DFT results

* free-standing (101) slab of polar orthorhombic (Pca21) HfO2 with 8 cation layers, polar c axis, coverage of 3 HF per 36 Å² on each face: one-shot HSE06 on r2SCAN+rVV10 orbitals and geometries (remark: not checked against measurements; includes the effect of the field from its faces' net charge; the bare film is only metastable; it may have no barrier to the lower form; only metastable) mean HF uptake energy per molecule, relative to the adsorbate-free film (negative if downhill) -1.927 eV
* freestanding (110)-oriented tetragonal ZrO2 (P42/nmc) thin film with a thickness of 6 cation layers, orientation given for a 3.6 × 3.6 × 5.2 Å bulk cell, each surface carrying 1 adsorbed HF per 26 Å²: one-shot HSE06 on r2SCAN+rVV10 orbitals and geometries (remark: not checked against measurements; the bare film is only metastable; it may have no barrier to the lower form; only metastable) mean HF uptake energy per molecule, relative to the adsorbate-free film (negative if downhill) -2.131 eV
* a free-standing (101) film of 8 cation layers cut from polar orthorhombic (Pca21) Hf0.5Zr0.5O2, polar axis c, Hf and Zr in alternate planes, with 1 × (O replaced by 2 F) on each face per 37 Å² cell: PBEsol on r2SCAN+rVV10 geometries (remark: not checked against measurements; includes the effect of the field from its faces' net charge; the bare film is only metastable; it may have no barrier to the lower form; only metastable) total-energy change per oxygen atom of the bare film replaced by 2 F, with uptake of HF and release of H2O (exothermic if negative) -3.031 eV